a-InGaZnO (In:Ga:Zn = 1:3:2), O atom (bonded to 1 In and 2 Zn; 3.33 Å from the defect) at an O vacancy (charge +2; the missing O was bonded to 1 In and 2 Ga; nearest metals Ga at 2.2 Å, In at 2.6 Å, Ga at 3.0 Å, Zn at 3.4 Å and In at 3.5 Å) | r²SCAN (remark: not checked against measurements; a learned potential made the glass; includes a lasting rearrangement of the glass; without the cell's charged background, about 0.2 eV higher per unit of positive charge; with the core hole its sign may differ) | initial-state O 1s binding-energy shift (relative to its element's mean in the defect-free film): -0.51 eV | initial-state O 1s binding-energy shift (relative to the same atom without the defect): 0.10 eV
amorphous indium gallium oxide with an atomic In:Ga ratio of 3:1, In atom (bonded to 6 O; 2.72 Å from the defect) at an O vacancy holding two H (charge +2; as one H on metal and a hydroxyl; the missing O was bonded to 1 In and 2 Ga; nearest metals In at 1.8 Å, Ga at 1.8 Å, Ga at 2.7 Å, Ga at 2.9 Å and Ga at 3.5 Å) | r²SCAN (remark: not checked against measurements; a learned potential made the glass; without the cell's charged background, about 0.2 eV higher per unit of positive charge; with the core hole its sign may differ) | initial-state In 1s binding-energy shift (relative to its element's mean in the defect-free film): 0.25 eV | initial-state In 1s binding-energy shift (relative to the same atom without the defect): 0.16 eV
ZnInGaO4 (space group R3m), Sc on Zn's site, ordered model, charge +1, no free-carrier scattering, 1e20 defects/cm³ | HSE06 (partly with r2SCAN force constants) + T-matrix and Boltzmann transport (remark: the same calculation in r2SCAN missed its lab check on dopants that give free carriers; the defect's scattering is probably a little low; the real, disordered material conducts heat much less well) | mean phonon-defect scattering rate (0.5 THz): 0.0028 ns⁻¹ | mean phonon-defect scattering rate (1 THz): 0.033 ns⁻¹ | mean phonon-defect scattering rate (1.5 THz): 0.17 ns⁻¹ | mean phonon-defect scattering rate (2 THz): 0.76 ns⁻¹ | mean phonon-defect scattering rate (3 THz): 22 ns⁻¹ | mean phonon-defect scattering rate (4 THz): 14 ns⁻¹
S substituting for Cu at the metastable form of the coincidence interface of Al-terminated θ-CuAl2(001) with Ta-terminated WC-type TaN(0001), substituting on the most open Cu site, one solute atom per 1.08 nm², matched at 3:15 surface cells, rotated by 15°, TaN strained by 0.1% and -3.7% | r²SCAN (remark: not checked against measurements; an idealized interface, with no sites tried inside the TaN; the clean interface may be only metastable) | segregation energy from a substitutional site in bulk CuAl2 (negative if bound): -1.71 eV
cubic InAs (space group F-43m, No. 216), Cl at the As position (Cl_As) | r2SCAN+rVV10 with HSE06 band edges (remark: this method missed its lab check) | highest stable charge: 2 e | lowest stable charge: 0.00 e
amorphous indium gallium oxide with an atomic In:Ga ratio of 1:5, Ga atom (neighbours O at 1.80, 1.85 and 1.93 Å; H at 1.59 Å; nearest metal Ga at 2.72 Å; 1.59 Å from the defect) at an O vacancy holding one H (charge +1; as H on metal; the missing O was bonded to 3 Ga; nearest metals Ga at 1.8 Å, Ga at 2.2 Å, Ga at 2.3 Å, Ga at 2.8 Å and Ga at 3.4 Å) | LAK ΔSCF on r2SCAN geometries (remark: not checked against measurements; a learned potential made the glass; without the cell's charged background, about 0.2 eV higher per unit of positive charge) | core-level Ga 2p binding-energy shift (relative to its element's mean in the defect-free film): 0.24 eV
superlattice built from repeated rutile TiO2/SiO2 (100) bilayers, 2 and 2 cation planes in turn, stress-free, space group Pmn21 | r2SCAN+rVV10 (remark: not checked against measurements) | effective coordination number of Si: 6 | largest displacement of Si from its ideal site: 0.10 Å | largest displacement of O from its ideal site: 0.19 Å
intermediate of the gas-phase reaction Hf(N(CH3)2)3Cp + cyclo[OSiH2OSiH2] → Hf(OSiH2OSiH2N(CH3)2)(N(CH3)2)2Cp, singlet, with both the old and the new bonds; second reactant: a molecular model of a siloxane ring of two Si; surface modeled: silica | ωB97X-D3(BJ) | Hf-N distance (bond that the reaction breaks): 2.29 Å | Hf-N Mayer bond order (bond that the reaction breaks): 0.48 | Si-O distance (bond that the reaction breaks): 1.80 Å | Si-O Mayer bond order (bond that the reaction breaks): 0.72 | Hf-O distance (bond that the reaction forms): 2.23 Å | Hf-O Mayer bond order (bond that the reaction forms): 0.34
amorphous In-Ga-Zn oxide (In:Ga:Zn = 1:2:1), O atom (bonded to 2 In and 1 Ga; 3.74 Å from the defect) at an O vacancy (charge 0; the missing O was bonded to 1 In and 2 Ga; nearest metals Ga at 1.4 Å, In at 1.7 Å, Ga at 2.9 Å, Zn at 3.3 Å and Ga at 3.4 Å) | r²SCAN (remark: such values missed their lab check; a learned potential made the glass) | quadrupole coupling C_Q of ¹⁷O: 7.11 MHz | field-gradient asymmetry η: 0.37
free-standing (110) slab of tetragonal (P42/nmc) ZrO2 with 6 cation layers, indexed on a 3.6 × 3.6 × 5.2 Å cell, with 1 × (O replaced by NH) on each face per 26 Å² cell | r2SCAN+rVV10 (remark: not checked against measurements; it may have no barrier to the lower form; only metastable) | change from the bulk in the spacing between cation layers 1 and 2 (counted from the surface, mean of both faces): 0.9 % | change from the bulk in the spacing between cation layers 2 and 3 (counted from the surface, mean of both faces): 1.4 % | change from the bulk in the spacing between cation layers 3 and 4 (counted from the surface, mean of both faces): 0.6 %
4H-SiC (space group P63mc, No. 186), S at the Si position (S_Si), on the quasi-cubic site of Si, net spin 0 μB at charge 0 and 1 μB at charge -1, in a metastable form at charge 0 | r²SCAN (remark: from an extrapolated curve; such values missed their lab check) | relaxation energy (charge -1, from the geometry of charge 0): 0.43 eV | Huang Rhys factor (charge -1, from the geometry of charge 0): 6.1
Si(100)-(2×1):H (one H on each dimer atom) after adsorbing 3.4 HCl per nm², reaction HCl(g) → HCl(surface, split or whole), 1.18 nm² cell | rev-vdW-DF2//r2SCAN+rVV10 (remark: r2SCAN+rVV10 missed its lab check on metals; a rebuilt layer, which a real surface needn't reach) | mean reaction energy (from zero up to this coverage): -0.89 eV | mean reaction energy (from 2.5 per nm² up to this coverage): -0.76 eV
the reaction hfac* + NH3* → Hhfac* + NH2* on Ir(111), Hhfac: hexafluoroacetylacetone (enol), hfac: hexafluoroacetylacetonate | rev-vdW-DF2 (remark: this method missed its lab check; a lower minimum lies just before the saddle) | activation barrier from the separately adsorbed reactants: 0.77 eV
methylated amorphous SiO2 (a model of SiOCH), with 2.8 Si-CH3 and 1.4 OH per nm², reaction CHO2* + H2 → HCOOH + H* at a full inhibitor layer of HCOOH (bound by HCOOH + OH* → CHO2* + H2O; 1.4 per nm²), 1.45 nm² cell, gas at 10 Pa | transition-state theory on HSE06-D3(BJ)//r2SCAN+rVV10 (remark: r2SCAN+rVV10 missed its lab check on layers' densities and losses; one patch of a glass that a learned potential made; the slab may have a lower form) | Arrhenius activation energy of the reaction from the adsorbed state (250 °C): 1.82 eV | log10 of the rate constant of the reaction from the adsorbed state in s⁻¹ (250 °C): -8.5 | log10 of the reverse rate constant in s⁻¹ (250 °C): 1.3 | log10 of the reaction probability per collision (250 °C): -20.4
Ru(0001) (clean surface), reaction [C2H3O2]* + Ru(EtCp)(dmpd) → dmpd* + [C2H3O2]Ru(EtCp)* (Ru(EtCp)(dmpd) = (2,4-dimethylpentadienyl)(ethylcyclopentadienyl)ruthenium) at a full inhibitor layer of acetic acid (bound by AcOH → C2H3O2* + ½ H2; 7.6 per nm²), 1.57 nm² cell, gas at 10 Pa | transition-state theory on rev-vdW-DF2//r2SCAN+rVV10 (remark: not checked against measurements; a surface atom is drawn up, over an unknown barrier; from a constrained structure, not a true saddle; its electronic state is in doubt; with estimated vibrations) | log10 of the rate constant of the reaction from the adsorbed state in s⁻¹ (250 °C): -66.6
Nb (space group Im-3m, No. 229), interstitial O (O_i), under 1 bar each of H2O and H2, if no compound forms | r²SCAN (remark: this method missed its lab check on heats of solution; beyond the dilute limit, so only a formal value) | log10 of the solubility in O atoms per host atom (100 °C): 25.9 | log10 of the solubility in O atoms per host atom (400 °C): 13.7 | log10 of the solubility in O atoms per host atom (800 °C): 8.2
the gas-phase dissociative electron attachment e⁻ + HfOF → HfF + O⁻ | r2SCAN-D4//ωB97X-D3(BJ) (remark: not checked against measurements) | thermochemical threshold energy at 0 K: 6.17 eV
breakdown of P(CH3)2 already adsorbed on Al-terminated θ-CuAl2(001) into co-products PCH3* and CH3* | harmonic transition-state theory on rev-vdW-DF2 (remark: this method missed its lab check on barriers) | log10 of the forward rate constant in s⁻¹ (200 °C): -0.7 | log10 of the forward rate constant in s⁻¹ (300 °C): 1.8 | log10 of the forward rate constant in s⁻¹ (400 °C): 3.5 | log10 of the backward rate constant in s⁻¹ (300 °C, per site at unit coverages): -3.2
a-HfO2 with an OH site density of 6.7 sites/nm², reaction O-[C6H11]* + Hf(NMe2)4 → O-Hf(NMe2)3* + [C6H11]NMe2 (Hf(NMe2)4 = tetrakis(dimethylamido)hafnium) at a full inhibitor layer of 3-hexyne (bound by hexyne + H* → C6H11*; 2.5 per nm²), less one molecule per cell,, 1.19 nm² cell | rev-vdW-DF2//r2SCAN+rVV10 (remark: not checked against measurements; one patch of a glass that a learned potential made) | reaction energy (from the separated reactants to the adsorbed products): -1.33 eV
(2×1)-O/W(110) with 1/2 ML of O at 3-fold sites, butanethiol adsorbed, 1.13 nm² cell | RPBE//r2SCAN+rVV10 (remark: not checked against measurements) | molecular adsorption energy (negative if bound): 0.03 eV
Al5W (space group P6322) | RPBE + defect scattering theory (remark: not checked against measurements; this defect holds the excess only above a site fraction of about 7e-11 at 400 °C; only the initial slope, as a whole at.% may add far less) | residual resistivity per at.% of excess W (dilute limit, with W on Al's site as the compensating defect, at the 2b Al site): 55.4 μΩ cm
In(110) surface (space group I4/mmm, No. 139), body-centred tetragonal structure, 16.0 Å slab, relaxed in the 1×1 cell, cut between atomic planes 2.28 Å apart | r²SCAN (remark: in r2SCAN the structure is unstable, or nearly so, even before it's strained) | work function: 4.0 eV [expt.: In (I4/mmm): work function = 4 eV]
aqueous reaction Si(NH2)F2-NHSiH3 + F⁻ (Si–N cleavage, SiN_x cluster model), 3 further explicit waters, etchant at 1 mol/L, associative path | DLPNO-CCSD(T)/CBS//B3LYP-D4 plus ωB97M-V/SMD solvation (remark: this method missed its lab check; the change with temperature is unreliable; ωB97M-V's Si-N barriers are far below those from measured etch rates) | log10 of the Eyring rate per bond in s⁻¹ (80 °C, 1 mol/L of etchant): 1.8
clean α-Al2O3(0001) surface, ordered monolayer of the alcohol C8H18O (R-OH → RO* + H*, R = octyl, H* on a surface anion), 2.56 molecules per nm², 1 per cell | rev-vdW-DF2 (remark: this kind of calculation missed its lab check; such tilts were far too large) | tilt of the tails from the surface normal: 63 degrees